Computed values

compound	symmetry	functional	plasma frequency ω_p [eV]	rms Fermi velocity ⟨v_F²⟩^(1/2) [×10⁵ m/s]	ρ_0λ product [×10⁻¹⁶ Ω m²]	minimum plasma frequency [eV]	largest principal plasma frequency [eV]	ρλ product along the best axis [×10⁻¹⁶ Ω m²]
Au4 Ca1 Zn6	#187	r²SCAN	5.66	7.86	13.1	4.63	7.28	8.89